formula; symmetry; case; theory; change in volume [%]
tetragonal VMo4Si10 (vanadium molybdenum silicide); I4/mmm, #139; 2.5 GPa; DFT-PBEsol; -1.148
trigonal Sr3SiS; P3m1, #156; 4 GPa; DFT-PBEsol; -14.94
rhombohedral MoSTe; R3m, #160; 2 GPa; PBE+D3(BJ); -3.203
rhombohedral Sb2Te3; R-3m, #166; 3 GPa; PBE+D3(BJ); -5.832
GaAl2SbAs2; I-4m2; at 2 GPa; DFT-PBE; -3.161
tetragonal W2MoO9 (tungsten molybdenum oxide); P4/mmm, #123; 1.5 GPa; DFT-PBE; -0.658
ScCuMn2S4; P4/mmm; at 4 GPa; DFT-PBE; -4.577
hcp Sc; -; 3 GPa; DFT-PBEsol; -4.719
rhombohedral Pb3ZnS4 (lead zinc sulfide); R-3m, #166; 2 GPa; DFT-PBEsol; -2.807
MgZnSSe; P3m1; at 1.5 GPa; DFT (r2SCAN); -2.274
Co8SiGe3; P-6m2; at 2.5 GPa; DFT (r2SCAN); -1.048
rhombohedral ordered AlP0.5Sb0.5; R3m, #160; 4 GPa; DFT (r2SCAN); -5.121
tetragonal Ru-Al compound RuAl2; I4/mmm, #139; 15 GPa; DFT-PBEsol; -6.905
tetragonal ordered Hf0.5Ti0.5S2; P-4m2, #115; 4 GPa; DFT-PBE; -3.992
trigonal Ba2SrZr2SnO9; P3m1, #156; 8 GPa; DFT-PBE; -4.770
tetragonal TiOF2; P4/mmm, #123; 1.5 GPa; DFT (LDA); -0.953